* L21 Co2MnGa: PW91 D(E) averaged from about 0.2 eV below to about 0.2 eV above E_F 0.582 states/eV per atom, mean Fermi velocity ⟨v_F⟩ 1.936 10⁵ m/s, near-E_F spin polarization 69.81 %, maximum site-projected spin moment 2.700 Bohr magnetons; vs experiment: ordered moment = 3 μB (L21, for Mn)